Simulation summary

Compound; Space group; System; Method; Remark; Result
hexagonal Y6GaSn2(10-10) slab; P-62m; 7.1 Å film; PBEsol; -; average DOS within approximately ±0.2 eV of the Fermi level 1.668 states/eV per atom
SrNi2Ga2; -; film, in (001) orientation,, about 9 Å thick (on the ordered crystal's own axes), with Pt for the outermost Ni; r2SCAN; -; average DOS within approximately ±0.2 eV of the Fermi level 0.511 states/eV per atom
tetragonal Ba8Ca(100) slab; I4/mmm; 19.1 Å film; HSE06; -; average DOS within approximately ±0.2 eV of the Fermi level 1.323 states/eV per atom
tetragonal TiPtNiZn(100) slab; I-4m2; 7.6 Å film; PBEsol; -; average DOS within approximately ±0.2 eV of the Fermi level 0.799 states/eV per atom
monoclinic Mg4Y3Cu2(001) slab; C2/m; 7.6 Å film; PBEsol; doubtful; average DOS within approximately ±0.2 eV of the Fermi level 0.794 states/eV per atom
Mn3Fe2Co2; R-3m; (11-20) surface, 4.8 Å film; HSE06; doubtful; average DOS within approximately ±0.2 eV of the Fermi level 0.552 states/eV per atom
orthorhombic ScNiGa2; Cmcm; -; vdW-DF2; -; average DOS within approximately ±0.2 eV of the Fermi level 0.416 states/eV per atom
rhombohedral W2Co3Ni3(10-10) slab; R32; 3.9 Å film; r2SCAN; -; "average DOS within approximately ±0.2 eV of the Fermi level 0.823 states/eV per atom; spin polarization around the Fermi energy -19.54 %; largest local spin magnetic moment μ_spin 1.844 Bohr magnetons"
rhombohedral VMo6(10-11) slab; R-3m; 3.7 Å film; LDA; -; average DOS within approximately ±0.2 eV of the Fermi level 1.232 states/eV per atom
monoclinic Hf5In2(100) slab; C2/m; 12.6 Å film; HSE06; -; average DOS within approximately ±0.2 eV of the Fermi level 0.780 states/eV per atom
Fe4Pt3Ni; P4/mmm; -; LDA; -; "average DOS within approximately ±0.2 eV of the Fermi level 0.733 states/eV per atom; spin polarization around the Fermi energy -44.67 %; largest local spin magnetic moment μ_spin 2.808 Bohr magnetons"
tetragonal UAsTe(100) slab; P4/nmm; 4.1 Å film; SCAN+rVV10; doubtful: the cells may be in different spin or electronic states, so their differences needn't come from the stated change; "average DOS within approximately ±0.2 eV of the Fermi level 2.902 states/eV per atom; spin polarization around the Fermi energy 99.64 %"